According to rev-vdW-DF2, adsorbed H2O2 on bare Cu(111) (intact molecule, surface coverage 1.14 nm^-2) (remark: at best metastable, as a reacted form is lower in r2SCAN+rVV10) has a shortest O_ads–Cu_surf bond distance of 2.23 angstrom.